Q: What does r²SCAN give for MgZnO2 (Pmc21) with H on 6.25% of the O sites (2.6×10²¹ cm⁻³) (ordered alloy, periodic array of neutral dopants, site beside 2 Mg and 2 Zn, at the undoped r2SCAN lattice, site symmetry m, no spin-orbit coupling) (remark: not checked against measurements; another form is close in energy, and other methods may prefer it)?
A: The number of free electrons per dopant is 1.

Task: estimate the r²SCAN result for the F-43m InP host with manganese incorporated at 3.12% of the indium lattice positions (6.1×10²⁰ cm⁻³) (q = 0 dopants in a periodic supercell, undoped-host r2SCAN+rVV10 lattice parameters, -43m site symmetry, scalar-relativistic) (remark: not checked against measurements).
Answer: magnetic moment per dopant 4 μB, magnetic moment on Mn 4.04 μB and magnetic moment on Mn's neighbors -0.18 μB

Task: estimate the HSE06 result for the boron-beryllium pair (B_Al–Be_Al) in wurtzite aluminum nitride (ground-state configuration in each charge state) (remark: not checked against measurements).
Answer: lowest principal value of the elastic dipole (positive if it expands the crystal) (charge 0) -17.9 eV, middle principal value of the elastic dipole (positive if it expands the crystal) (charge 0) -16.2 eV and highest principal value of the elastic dipole (positive if it expands the crystal) (charge 0) -10.9 eV

Q: What does HSE06 on r2SCAN geometries give for an O atom (bonded to 4 In; 3.76 Å from the defect) at an O vacancy (charge +2; the missing O was bonded to 3 In and 1 Zn; nearest metals In at 2.0 Å, Zn at 2.4 Å, In at 2.5 Å, In at 2.6 Å and Zn at 3.2 Å) in amorphous indium-zinc oxide (2:1 In:Zn) (remark: such values missed their lab check; a learned potential made the glass)?
A: The quadrupole coupling C_Q of ¹⁷O is 2.61 MHz.

Q: What does r²SCAN give for scandium trialuminide (space group Pm-3m) (L12-ordered, fully relaxed [211] tensile test)?
A: The stiffness of the softest long-wavelength acoustic wave (at 12.5% tensile strain) is 21.5 GPa and the stiffness of the softest long-wavelength acoustic wave (at 15% tensile strain) is 20.5 GPa.

Q: What does PBE0-D3(BJ) on r2SCAN+rVV10 geometries give for the reaction Ge-O + NH3 → Ge-NH2 + H-O of one molecule with one Ge-O bond in a-GeO2 (at a typical Ge–O–Ge linkage of 113°, breaking bond 1.77 Å, target Ge bonded to 4 O, leaving O to 2 Ge) (remark: barely checked against measurements; a learned potential made the glass; other bonds change too; probably about 0.2 eV too low, to judge by coupled cluster on molecules; includes the molecule's move from another atom, where it may react more easily; the attacked bond doesn't fully break)?
A: The activation barrier (from the molecule's lowest state beside the bond) is 2.25 eV.

Task: estimate the transition-state theory on r2SCAN+rVV10 result for N_1 on Mo(211) (remark: this method missed its lab check on barriers; the program warned about an electronic state; the slab's magnetism may be an artefact).
Answer: rate per path of hopping in the second easiest direction (25 °C) 1.7e-06 s⁻¹, rate per path of hopping in the second easiest direction (100 °C) 0.010 s⁻¹, rate per path of hopping in the second easiest direction (250 °C) 190 s⁻¹ and rate per path of hopping in the second easiest direction (400 °C) 46000 s⁻¹

Task: estimate the r2SCAN with half a core hole result for the mean spectrum of 8 random O atoms in amorphous indium gallium zinc oxide with an atomic ratio of In:Ga:Zn = 1:4:1 (melt-quench model no. 1, without defects, 1 eV smearing, energy calibration from the experimental ZnO peak position) (remark: such values missed their lab check; a learned potential made the glass).
Answer: onset of the O K-edge absorption (where the cross-section reaches 0.25 Mb) 532.69 eV, centroid of the O K-edge absorption (over 528 to 548 eV) 539.05 eV, peak energy of the O K-edge absorption (1st of 2 peaks) 536.1 eV and peak energy of the O K-edge absorption (2nd of 2 peaks) 537.6 eV

Task: estimate the PBEsol result for the band of the symmetric Si-O stretch of O bonded to C and Si (mixed with the O-C stretch of CH2 bonded to C and O; Ga-O stretch of O bonded to Ga and Si; one mode per cell) at the reacting site after the step O-H* + Si(OEt)4 → O-Si(OEt)3* + EtOH on a-InGaZnO4 (6.9 OH/nm²) (simulation cell of 1.2 nm²) (remark: one small patch, and a learned potential made the glass; the product may have lower forms).
Answer: mean length of the stretching bonds 1.647 Å

Q: What does r2SCAN with a full core hole give for an O atom (neighbours Ga at 1.98 Å (which has 5 O), In at 2.11 Å (5 O), In at 2.20 Å (6 O), In at 2.32 Å (6 O)) in amorphous indium gallium zinc oxide with an atomic ratio of In:Ga:Zn = 2:1:1 (melt-quench model no. 8, without defects, 1 eV smearing, energy calibration from the experimental ZnO peak position) (remark: such values missed their lab check; a learned potential made the glass)?
A: The onset of the O K-edge absorption (where the cross-section reaches 0.25 Mb) is 531.86 eV, the centroid of the O K-edge absorption (over 528 to 548 eV) is 538.60 eV, the peak energy of the O K-edge absorption (1st of 2 peaks) is 533.4 eV and the peak energy of the O K-edge absorption (2nd of 2 peaks) is 539.3 eV.

Q: What does r²SCAN give for a Si dangling bond (backed by two O and one Si) near the interface of SiO2 on Si(001) (model 2) (0.9 Å into the amorphous SiO2 from interface 1, total charge 0, reaction: Si• + HF → Si-F + H) (remark: one path at one site in one model; an end point may not be fully relaxed; not checked against measurements)?
A: The reaction energy from separated reactants to separated products is -0.55 eV.

Q: What does rev-vdW-DF2 give for atomic H adsorbed on Si-terminated TaSi2(10-12) precovered with 13.8 H per nm² (1.53 nm² cell) (remark: this method missed its lab check on clean surfaces; the surface itself rearranges)?
A: The formation energy (against H2(g)) is -0.07 eV and the change in adsorption energy from the clean surface (positive if weaker) is 0.29 eV.

Q: What does HSE06 give for substitutional osmium on the tin site (Os_Sn) in rutile tin dioxide (charge +3, spin 1/2, about D2h symmetry, nucleus: O with 3 Sn at 2.04 to 2.12 Å, 3.76 Å from the atom with the most spin, mean of 4 alike)?
A: The principal ¹⁷O hyperfine value (smallest in size) is -5.37 MHz, the principal ¹⁷O hyperfine value (middle in size) is -5.42 MHz, the principal ¹⁷O hyperfine value (largest in size) is -15.4 MHz and the core-polarization part of the isotropic ¹⁷O hyperfine coupling is 2.58 MHz.

Q: What does r²SCAN give for an O atom (bonded to 2 In and 2 Zn; 3.92 Å from the defect) at an O vacancy with one H 3.1 Å away (charge -1; as H on metal; the missing O was bonded to 2 Ga and 1 Zn; the metals nearest to the vacant site are In at 1.8 Å, Zn at 2.1 Å, Ga at 2.7 Å, In at 3.0 Å and Ga at 3.1 Å) in amorphous indium gallium zinc oxide with an atomic ratio of In:Ga:Zn = 1:1:2 (remark: not checked against measurements; a learned potential made the glass; it may ionize in a larger cell; metals trap two of the electrons, and in HSE06 such forms are almost never as stable as charge +1; without the cell's charged background, about 0.2 eV higher per unit of positive charge; with the core hole its sign may differ)?
A: The initial-state O 1s binding-energy shift (relative to its element's mean in the defect-free film) is -0.29 eV and the initial-state O 1s binding-energy shift (relative to the same atom without the defect) is -0.42 eV.

Q: What does r2SCAN+rVV10 give for the band of the skeletal bend at CH bonded to two C and Ru (mixed with the Ru-C stretch of CH bonded to two C and Ru; the lower in wavenumber of 2 such; one mode per cell) at the reacting site after the step C5H5* → C5H4* + H* (earlier: Cp is adsorbed alone) on clean Ru(0001) (simulation cell of 1.0 nm²) (remark: the product may have lower forms)?
A: The share of the named motion in the band is 47 %.

Task: estimate the PBEsol ΔSCF on r2SCAN+rVV10 geometries result for a C atom (bonded to H and 2 C) of intact adsorbed hexafluoroacetylacetone (enol) on fluorinated m-HfO2(001) with 7.6 bridging F/nm² (surface coverage 0.95 nm⁻²) (remark: its lab check passed, but had no case like this; one of several forms of this termination; the surface is metastable, as it has a lower form; at best metastable, as a reacted form is lower).
Answer: core-level C 1s binding energy (from the vacuum level of the adsorbate-free surface, calibrated to one measured line) 290.07 eV

Task: estimate the HSE06 result for La on Al's site next to Zn on Al's site in α-Al2O3 (space group R-3c) (in its lowest form at each charge) (remark: the supercell may bias an open shell's anisotropy; not checked against measurements).
Answer: slope of the formation energy with tensile biaxial strain in the (001) plane (charge 0) -691 meV/%, slope of the formation energy with tensile strain under uniaxial stress along [100] (charge 0, minimum over orientations) -299 meV/% and slope of the formation energy with tensile strain under uniaxial stress along [100] (charge 0, maximum over orientations) -203 meV/%

Q: What does LAK on r2SCAN geometries give for an H atom (neighbours Ga at 1.59 Å (which has 3 O), Zn at 2.17 Å (3 O); nearest O at 2.80 and 2.81 Å) at an O vacancy holding one H (charge +1; as H on metal; the missing O was bonded to 1 Ga and 3 Zn; nearest metals Ga at 1.9 Å, Zn at 2.1 Å, Zn at 2.7 Å, Ga at 2.8 Å and Zn at 3.1 Å) in amorphous Ga-Zn oxide (Ga:Zn = 1:1) (remark: such values missed their lab check, which had only other elements; a learned potential made the glass)?
A: The quadrupole coupling C_Q of ²H is 0.070 MHz and the field-gradient asymmetry η is 0.12.

Task: estimate the LDA result for a HfSSe (S-Hf-Se from the bottom) on SnS2 bilayer midway between AbC AbC and AbC BcA stacking (site letters run upward, cations lowercase and anions uppercase, layers constrained to equal in-plane lattice constants) (remark: not checked against measurements).
Answer: energy relative to AbC AbC stacking 26.00 meV per unit cell, interlayer spacing between the facing atomic planes 2.970 Å and electrostatic potential step (vacuum above minus below) 1.6 mV

Task: estimate the optB86b-vdW on r2SCAN geometries result for vacancy-mediated palladium diffusion in molybdenum disilicide (space group I4/mmm) (on the Si sublattice, in a pair with one Si vacancy) (remark: the same calculation in r2SCAN missed its lab check; may not be converged with the cell's size; an upper bound).
Answer: activation energy of diffusion at a fixed vacancy concentration 0.77 eV

Task: estimate the BEEF-vdW on rev-vdW-DF2 geometries result for an ordered monolayer of the thiol C12H26S (R-SH → RS* + ½ H2, R = dodecyl) on bare WC(0001), ending in W (5.47 molecules per nm², 2 per cell) (remark: not checked against measurements).
Answer: reaction energy per molecule (from the uncoated surface and the gas, negative if favourable) -2.31 eV and work function of the uncoated surface 5.09 eV

Q: What does LC-ωPBE-D3(BJ)/SMD//B3LYP-D4 give for the aqueous cleavage of the Si-C bond of Si(OH)3-CH2SiH3 (a cluster model of SiC or SiCO) by HF (6 further explicit waters, etchant at 1 mol/L, dissociative path) (remark: this method missed its lab check)?
A: The Gibbs energy barrier at 25 °C (largest rise from the reactants or any minimum reached first) is 165.5 kJ/mol and the log10 of the Eyring rate per bond in s⁻¹ (25 °C, 1 mol/L of etchant) is -16.2.

Task: estimate the LDA on r2SCAN+rVV10 geometries result for a freestanding (101)-oriented ZrO2 thin film 8 cation layers thick, cut from the ferroelectric orthorhombic Pca2_1 phase (polar axis along c, 3 H2O adsorbed on each surface and 1 H⁺ transferred from the positive to the negative surface per 37 Å² cell) (remark: not checked against measurements; the bare film is only metastable).
Answer: energy change from the bare film (per cell, taking up H2O, negative if favorable) -11.395 eV

Q: What does r2SCAN+rVV10 give for the reaction O-SnMe3* + H2O → O-SnMe2(OH)* + CH4 (co-reactant's ligand exchange; following O-H* + SnMe4 → O-SnMe3* + CH4; the grafted Sn is bonded to one O of the surface) on hydroxylated (010) surface of β-Ga2O3 with terminal and bridging OH densities of 5.8 and 5.8 nm⁻², respectively (surface supercell of 1.37 nm²) (remark: not checked against measurements)?
A: The adsorption energy before reaction (negative if bound) is -1.02 eV, the reaction energy (from the separated reactants to the separated products) is -1.09 eV, the reaction energy (from the separated reactants to the separated products, at the best site found) is -1.15 eV, the reaction energy (from the separated reactants to the adsorbed products, before desorption) is -1.27 eV and the desorption energy of the gaseous product is 0.18 eV.

Task: estimate the r²SCAN result for an In atom (with a share of the trapped electrons; neighbours O at 2.11, 2.16, 2.31 and 2.48 Å; nearest metal Ga at 2.65 Å; 1.61 Å from the defect) at an O vacancy holding one H (charge -1; as H on metal; the missing O was bonded to 2 In and 1 Ga; nearest metals In at 1.6 Å, Ga at 1.8 Å, In at 2.2 Å, In at 3.5 Å and In at 3.5 Å) in amorphous In-Ga oxide (In:Ga = 2:1) (remark: not checked against measurements; a learned potential made the glass; it may ionize in a larger cell; metals trap two of the electrons, and in HSE06 such forms are almost never as stable as charge +1; without the cell's charged background, about 0.2 eV higher per unit of positive charge; with the core hole its sign may differ).
Answer: initial-state In 1s binding-energy shift (relative to its element's mean in the defect-free film) 0.16 eV and initial-state In 1s binding-energy shift (relative to the same atom without the defect) 0.08 eV

Q: What does HSE06 on r2SCAN geometries give for a Zn atom (bonded to 3 O; to 4 O without the defect; 1.95 Å from the defect) at an O vacancy (charge 0; the missing O was bonded to 1 Ga and 3 Zn; nearest metals Zn at 1.4 Å, Ga at 1.7 Å, Zn at 1.9 Å, Zn at 2.4 Å and Zn at 3.4 Å) in amorphous gallium-zinc oxide (1:2 Ga:Zn) (remark: such values missed their lab check; a learned potential made the glass)?
A: The quadrupole coupling C_Q of ⁶⁷Zn is 21.4 MHz.

Task: estimate the HSE06 on r2SCAN geometries result for a Zn atom (bonded to 4 O; 2.97 Å from the defect) at an O vacancy holding two H (charge 0; as two H on metals; the missing O was bonded to 2 In and 1 Zn; nearest metals Zn at 2.0 Å, In at 2.2 Å, In at 2.5 Å, Zn at 2.7 Å and In at 3.5 Å) in amorphous indium-zinc oxide (5:1 In:Zn) (remark: such values missed their lab check; a learned potential made the glass; includes a lasting rearrangement of the glass).
Answer: quadrupole coupling C_Q of ⁶⁷Zn -21.2 MHz

Task: estimate the r2SCAN on HSE06 geometries result for Fe on Ga's site next to Sn on Ga's site in wurtzite GaN (space group P63mc) (charge 0, spin 2, about Cs symmetry, nucleus: Sn with 4 N at 2.00 to 2.07 Å, part of the defect, 3.25 Å from the atom with the most spin) (remark: the isotropic part lacks core polarization).
Answer: isotropic ¹¹⁹Sn hyperfine coupling a 42.2 MHz and axial ¹¹⁹Sn hyperfine coupling b (A∥ = a + 2b) -0.97 MHz

Q: What does r2SCAN+rVV10 give for the reaction PH3(g) + Cl* → PH2* + HCl(g) (exchange with a surface group; the molecule's H atom bonds to the surface group's Cl atom, and the rest of the molecule stays on the surface) at a surface Ga atom on otherwise clean GaP(110) (a neighbouring P bears H, 1.25 nm² cell) (remark: the saddle may be that of another motion)?
A: The H-Cl distance at the transition state (a bond that the reaction forms) is 1.30 Å, the P-H distance at the transition state (a bond that the reaction breaks) is 3.03 Å and the Ga-Cl distance at the transition state (a bond that the reaction breaks) is 2.79 Å.

Task: estimate the ωB97X-D3(BJ) result for gaseous IrH(Me-amd)(SiHCl2)(CO)2 (Me-amd: N,N'-dimethylacetamidinate).
Answer: dipole moment 5.54 D

Q: What does rev-vdW-DF2//r2SCAN+rVV10 give for the reaction HF(g) → HF(surface, split or whole) on fluorinated anatase TiO2(101), with 5.2 terminal F and 5.2 bridging F per nm², after adsorbing 6.9 HF per nm² (cell area 1.16 nm²) (remark: not checked against measurements; a rebuilt layer, which a real surface needn't reach)?
A: The mean reaction energy (from zero up to this coverage) is -0.71 eV and the mean reaction energy (from 5.2 per nm² up to this coverage) is -0.73 eV.

Q: What does r²SCAN give for a N_3≡B configuration, B substituting for the dangling-bond Si, near the interface of Si3N4 on the polar GaN faces (1.0 Å from the N-face GaN (000-1) interface (interface 2) into the amorphous Si3N4) (remark: one site in one model; not checked against measurements)?
A: The passivation reaction energy (negative if exothermic) exchanging atoms with α-rhombohedral B and Si (Fermi level at mid-gap of GaN) is 0.36 eV.